First-principles data

Task: estimate the MACE-MPA-0 (machine-learned potential) result for AgMnTiTe4 in Imma.
Answer: volume 28 Å³ per atom

Task: estimate the PET-OMat-S (machine-learned potential) result for TaAs2PO10 in Fmmm (at a pressure of 8 GPa).
Answer: volume 10 Å³ per atom

Task: estimate the PET-MAD-S 1.6 (machine-learned potential) result for Lu6O3N2 in C2/m (-0.75% equibiaxial strain in (100)).
Answer: volume 14 Å³ per atom

Q: What does r2SCAN give for OsRhPtNi in Pmmm (+1.2% equibiaxial strain in (010))?
A: The volume is 14 Å³ per atom.